| formula | space group | case | method | remark | result |
|---|---|---|---|---|---|
| CsNa$_{2}$H$_{2}$F | Immm, no. 71 | - | r²SCAN | - | m$_{e}$* 0.52 m₀ |
| Ti$_{3}$Fe$_{2}$Al(101) slab | P4/mmm, no. 123 | 5.6 Å film | PBEsol | - | density of states within about 0.2 eV of the Fermi energy 1.157 states/eV per atom |
| TiFe$_{2}$Co$_{5}$(100) slab | I4/mmm, no. 139 | 9.6 Å film | r²SCAN | doubtful | density of states within about 0.2 eV of the Fermi energy 0.643 states/eV per atom; spin polarisation near the Fermi level -23.07 %; max. atomic spin moment m$_{s}$ 3.183 Bohr magnetons |
| Cu3SbS4 | Pmn21 | In substituting for Sb, 1 in 4 | MACE-MPA-0 (machine-learned potential) | - | ΔE$_{sub}$ -1.05 eV |
| chalcopyrite ZnGeAs$_{2}$ | - | Ni substituting for Zn, 10% Ni | PBEsol+DMFT | - | max. long-lived d moment (PM state) 0.354 Bohr magnetons; maximum equal-time d-shell moment 0.982 Bohr magnetons |
| Mn$_{3}$Si$_{4}$ | I4/mmm, no. 139 | Zn substituting for Si (next to 8 Mn and 6 Si), 1 in 20 | r²SCAN | doubtful: the cells may be in different spin or electronic states, so their differences needn't come from the stated change | density of states within about 0.4 eV of the Fermi energy 0.301 states/eV per atom; spin polarisation near the Fermi level -37.23 %; total spin moment m$_{s}$ of the cell 6.162 Bohr magnetons; max. atomic spin moment m$_{s}$ 1.930 Bohr magnetons |
| CuZn$_{3}$Ga(010) slab | Cmcm, no. 63 | 23.0 Å film | HSE06 | doubtful: it includes the strain energy of another functional's geometry | E$_{surf}$ 0.98 J/m2 |
| Zr$_{3}$GeO$_{8}$ | I$\bar{4}$2m, no. 121 | Ti substituting for Zr (4-fold site), 1 in 6 | LDA | doubtful: it includes the strain energy of another functional's geometry | ΔE$_{sub}$ 1.56 eV |
| InGa$_{3}$P$_{2}$As$_{2}$ | P$\bar{4}$m2, no. 115 | neutral Ga antisite on the In site, 32-atom cell, from the pure elements | PBEsol | - | formation energy E$_{f}$ -0.37 eV |
| HfRuNiSi2 | I-4m2 | (100) surface, 7.6 Å film | HSE06 | - | electron work function 4.56 eV |
| Ni$_{2}$Se$_{3}$ | R$\bar{3}$c, no. 167 | - | HSE06 | doubtful: it includes the strain energy of another functional's geometry | formation energy -0.26 eV/atom |
| Sr3LaFe4O12 | Im-3m | neutral C interstitial, 40-atom cell | PBEsol | - | density of states within about 0.4 eV of the Fermi energy 0.364 states/eV per atom; spin polarisation near the Fermi level -49.74 %; max. atomic spin moment m$_{s}$ 2.823 Bohr magnetons |
| SrAu2SiSe4 | I222 | (100) surface, 13.1 Å film | SCAN+rVV10 | - | CBM depth below vacuum 3.69 eV |
| In$_{2}$Ga$_{3}$Al$_{2}$Sb$_{7}$ | Imm2, no. 44 | neutral Al self-interstitial, 28-atom cell | HSE06 | - | computed HOMO-LUMO energy gap ΔE$_{HL}$ 0.000 eV |
| Nb3MoRu2 | Cmmm | (100) surface, 8.9 Å film | HISS | - | electron work function 4.64 eV |
| YRhGa | Pnma, no. 62 | neutral Ga antisite on the Rh site, 24-atom cell, from the pure elements | PBEsol | - | formation energy E$_{f}$ 0.57 eV |
| V$_{3}$B$_{2}$ | P4/mbm, no. 127 | Au substituting for vanadium (12-fold site), 1 in 18 | r²SCAN | - | ΔE$_{sub}$ 2.25 eV |
| YSc$_{3}$BiTe$_{3}$ | Amm2, no. 38 | - | PBEsol | - | density of states within about 0.4 eV of the Fermi energy 0.640 states/eV per atom; maximum phonon frequency at Γ (simulation cell) 211.6 cm^-1; mixing enthalpy with respect to Cmmm Sc$_{4}$BiTe$_{3}$ and Cmmm Y$_{4}$BiTe$_{3}$ 10.72 meV per atom |
| RuB | P-6m2 | Ag substituting for Ru, 1 in 18 | HSE06 | - | density of states within about 0.4 eV of the Fermi energy 0.247 states/eV per atom |
| Y$_{5}$Co$_{2}$Cu | Fmmm, no. 69 | neutral B in an interstitial position, 32-atom cell, from the pure elements | r²SCAN | - | formation energy E$_{f}$ 0.09 eV |
| Hf6Al2N | Fm-3m | (111) surface, 5.0 Å film | r²SCAN | - | average distance from each atom to its closest neighbor 2.362 Å; slab thickness between the outermost nuclei 2.554 Å; shortest interatomic distance d$_{min}$ 2.176 Å |
| K$_{5}$PdO$_{2}$I | P4/mmm, no. 123 | Sr substituting for K (14-fold site), 1 in 20 | PBEsol | - | ΔE$_{sub}$ -0.59 eV |
| Ca$_{3}$La$_{4}$(101) slab | I4/mmm, no. 139 | 3.7 Å film | HSE06 | doubtful: it includes the strain energy of another functional's geometry | E$_{surf}$ 0.64 J/m2 |
| rhombohedral MoB$_{2}$ | - | Se substituting for B (site 1 of 2), 1 in 16 | HSE06 | - | ΔE$_{sub}$ 3.37 eV |